Calculated properties

crystal & space group & system & theory & lowest optical phonon frequency at Γ (imaginary shown as negative) [cm^-1] \\
\hline
In$_{2}$PdNi & P4/mmm & +4.5% shear strain between [001] and [100] & LDA & 43.14 \\